With r2SCAN meta-GGA, we obtain for Ti2NbMo2 (space group R-3m) (remark: the magnetic order is undecided) a net magnetization of 0.07 μ_B/atom.

With r2SCANh, we obtain for SrCu16Hg7Ge8S32 (space group No. 8) a formation energy of -0.47 eV atom⁻¹.